Computed values

With mBJ, we obtain for trigonal RaSb₂O₆ [P-31m] (ε_biax = +3% in the (0001) plane) a theoretical smallest direct gap of 4.064 eV.
With HSE06, we obtain for monoclinic Na₂Al₂As₃ [P2₁/c] (ε_biax = -1.2% in the (010) plane) a theoretical smallest direct gap of 1.907 eV, an energy relative to the unstrained cell of 1.652 meV/atom and a mean in-plane stress, positive in tension of -1.003 GPa.
With r²SCAN, we obtain for tetragonal Fe₂TeS₆ [P4₂/mnm] (at 20 GPa) a lattice constant a of 5.153 Å, a lattice constant c of 10.61 Å, a density of 5.089 g/cm³, a mean distance to the nearest neighbour of 2.193 Å, a shortest distance from S to its first shell of neighbours of 2.159 Å and a longest distance from S to its first shell of neighbours of 2.481 Å.
Calculations on infinite-layer SrCuO₂ with vdW-DF yield a volume of 14.3 Å³/atom.
Calculations on monoclinic KAuCl₄ (potassium chloroaurate) [P2₁/c] with WC yield a theoretical smallest direct gap of 1.160 eV.
With rVV10, we obtain for monoclinic CrAsS₄ [C2/m] (initial structure: C2/m, variant 2) a net magnetic moment of 0.32 μB/atom.
Calculations on rhombohedral Fe₃CoSi₄ [R3] with PBEsol yield a net magnetic moment of 0.20 μB/atom.
Calculations on monoclinic C₈H₂Cl₄O₄ [C2/m] with r²SCAN+rVV10 (remark: doubtful) yield a mean electron effective mass of 2.09 m_e.